Computed values

1. alpha-cristobalite SiO2 (101) surface carrying 4.9 × 10¹⁴ single silanols/cm², band of the Si-O stretch of OH bonded to Si (mixed with the bend of OH bonded to Si; motion of the slab's own bonds; 5 modes per cell) at the reacting site before the step O-H* + SiH2I2 → O-SiH2I* + HI, in-plane cell area of 1.6 nm²: rev-vdW-DF2 d_avg of the bonds involved in the stretching mode 1.644 Å